Simulation summary

## trigonal CoAl5(BO3)6 [P-3], temperature: 300, mass of: Co, mass: 27.0
Boltzmann equation in PET-MAD, on a structure that the potential relaxed and DFT didn't, with Co's mass set to 27 results
four-phonon scattering fraction for heat-carrying phonons at 300 K (BTE, MLIP, one element's mass changed): 2.4 %
phonon MFP at 50% κL accumulation at 300 K from the MLIP-based BTE with the atomic mass of one element modified: 44.1 nm
κ_lat(300 K) along the a axis from the BTE with MLIP force constants and mass substitution on one element: 37.66 W m⁻¹ K⁻¹
κL along b at 300 K (BTE, MLIP, one element's mass modified): 37.66 W m⁻¹ K⁻¹
κ_lat,c (300 K, BTE, ML potential, mass substitution on one element): 37.36 W m⁻¹ K⁻¹